Within HSE03, the (110) CdBiS₂Br surface (space group C2/m) (7.8 Å film) is found to have a CBM depth below vacuum of 4.06 eV.
A two-dimensional structure of TaNbWS₆ (space group Cm) (2 layers) was studied in PBE+D3(BJ), where its cleavage energy E_cl equals 0.59 J/m^2.
Within PW91, the (010) Nb₂AsP surface (space group Imm2) (6.8 Å film) is found to have a work function Φ of 4.63 eV.
Neutral Vac(Al) in MgAl₂ (space group P3̄m1) (27-atom cell, Al-rich) was studied in MACE-MPA-0 (machine-learned potential), where its formation enthalpy equals 0.73 eV.
Within DFT (PBEsol), TiTaNbC₃ (space group Pm) is found to have a density of electronic states g(E) within roughly 0.4 eV on either side of the Fermi level of 0.316 states/eV per atom.
The (11-20) surface of In2NP (space group P3m1) (5.8 Å film) was studied in hybrid DFT (HSE06), where its calculated bandgap energy equals 1.28 eV.
Within revPBE, the (112̄0) Ga₂PAs surface (space group P3m1) (5.9 Å film) is found to have a CBM depth below vacuum of 4.31 eV.
The (001) surface of ScAlN2 (space group I41/amd) (4.2 Å film) was studied in PET-MAD-S 1.6 (machine-learned potential), where its surface energy γ equals 1.58 J/m^2.
CaAu₂Cd (space group Fm3̄m) was studied in DFT (r2SCAN), where its cell volume per atom equals 21.1 Å³/atom.
Within MACE-MPA-0 (machine-learned potential), MnNbAs₂ (space group P3̄m1) is found to have an elastic modulus C44 of 121.5 GPa, a Poisson's ratio (Voigt–Reuss–Hill average) of 0.202, a longitudinal wave velocity of the polycrystalline aggregate of 4.708 km s⁻¹, a transverse wave speed c_T in a polycrystalline solid of 2.877 km s⁻¹ and a Debye temperature derived from elastic moduli of 368.2 K.
Mn₂Nb₂O₇ (space group C2/m) was studied in MACE-MPA-0 (machine-learned potential) (remark: not the ground state), where its Debye temperature derived from elastic moduli equals 341.2 K.
Within DFT (r2SCAN), the (100) FeNi₂ surface (space group I4/mmm) (5.0 Å film) is found to have a calculated bandgap energy of 0.00 eV.